| crystal | system | theory | remark | result |
|---|---|---|---|---|
| Ge on Si's site near the interface of HfO2/SiO2 on Si(001) | 1.2 Å into the amorphous SiO2 from interface 2, the first interface of SiO2 with HfO2, at a site bonded to 4 O | TASK | one site in one model; includes a wider rearrangement of the stack; the same calculation in HSE06 missed its lab check | Fermi energy relative to the Si VBM at which charge states 0 and -2 are equally stable 0.49 eV |
| O dangling bond with one Si backbond close to the interface of SiO2 on Si(111) | 4.2 angstroms inside the SiO2 (amorphous) from interface 1 | r²SCAN | one site in one model; one charge is only metastable; the defect moves or rebonds away from this site; a nearby site is lower; a lower state of another sort isn't counted; its rebonding leaves an atom further out short of a bond; the same calculation in HSE06 missed its lab check | Fermi energy relative to the Si VBM at which charge states 0 and -1 are equally stable 2.08 eV |
| N-site dangling bond with two Si back-bonds occupied by S instead of N, near the Si3N4/Si(001) interface | 0.4 angstroms inside the Si3N4 (amorphous) from interface 1 | HSE06 | one site in one model; one charge is only metastable; its depth differs with its charge; this method missed its lab check | Fermi energy relative to the Si VBM at which charge states +2 and +1 are equally stable -0.22 eV; Fermi energy relative to the Si VBM at which charge states +1 and 0 are equally stable -1.69 eV |
| interstitial Si near the interface of Si4O5N2 on Si(001) | 1.6 Å into Si, measured from interface 1, 5 Si bonds (q = +2), 4 Si bonds (q = -1) | r²SCAN | one site in one model; one charge is only metastable; the defect moves or rebonds away from this site; the same calculation in HSE06 missed its lab check | Fermi energy relative to the Si VBM at which charge states 0 and -1 are equally stable 1.13 eV |
| interstitial oxygen near the HfO2/Si(001) heterointerface | 0.5 Å into the amorphous HfO2 from interface 1, the upper (001) face of Si against HfO2, bonded to 1 Hf + 2 Si at charge 0, bonded to 1 Hf + 1 Si at charge -2 | r²SCAN | one site in one model; one charge is only metastable; its rebonding leaves an atom further out short of a bond; the defect moves or rebonds away from this site; not converged with the cell's size; the same calculation in HSE06 missed its lab check | Fermi energy relative to the Si VBM at which charge states 0 and -1 are equally stable 3.45 eV |